Computed values

## rhombohedral CsRb2TlRe4Te8Se2 (No. 146), temperature: 300
Boltzmann equation in PET-MAD, on a structure that the potential relaxed and DFT didn't results
mean lattice thermal conductivity at 300 K by the Boltzmann equation in a learned potential: 0.14 W/(m K)
lattice thermal conductivity in its best direction at 300 K by the Boltzmann equation in a learned potential: 0.14 W/(m K)
lattice thermal conductivity in its worst direction at 300 K by the Boltzmann equation in a learned potential: 0.13 W/(m K)
ratio of the best direction's lattice thermal conductivity to the worst's at 300 K by the Boltzmann equation in a learned potential: 1.09
mean lattice thermal conductivity with one isotope of each element at 300 K by the Boltzmann equation in a learned potential: 0.14 W/(m K)
mean width of the phonons, as a share of their frequency, at 300 K by the Boltzmann equation in a learned potential: 7.40 %

## monoclinic Al3BS6 (No. 4)
r²SCAN results
magnetic moment: 0.00 μB per atom

## trigonal HfNb5(11-20) surface (No. 164)
r²SCAN+rVV10 results
surface energy: 2.38 J/m²

## monoclinic Lu2ZrS5 (No. 12)
MPB, on r²SCAN+rVV10 with the gap of HSE06 results
shortest wavelength at which a waveguide's dispersion is anomalous: 820 nm